Simulation summary

Formula	Symmetry	Method	Result
Ca4Pt	Pm-3m	HISS	lowest optical phonon at the zone centre (negative if imaginary) 54.63 cm⁻¹
SrLiAs	P-6m2	r²SCAN+SOC	hole mass (harmonic mean over directions) 0.522 m_e